r²SCAN run on sodium bismuth sulfide (NaBiS2) (I41/amd, no. 141) finished: mass density = 5.26 g/cc, energy above the convex hull of competing phases = 24 meV/atom, cohesive energy of the solid = 3.17 eV per atom
r2SCAN+D4 run on Al2Bi3Te3I2Br7 (Cm, no. 8) finished: mass density = 4.83 g/cc, energy above the convex hull of competing phases = 22 meV/atom
r²SCAN run on chalcopyrite CdSiAs2 (I-42d) finished: mass density = 5.04 g/cc, energy above the convex hull of competing phases = -48 meV/atom, cohesive energy of the solid = 3.07 eV per atom; vs expt.: density 5.117 g/cm³ (chalcopyrite, X-ray)
PBE run on FeSr2H6 (Fm-3m, no. 225) finished: mass density = 3.82 g/cc, cohesive energy of the solid = 2.93 eV per atom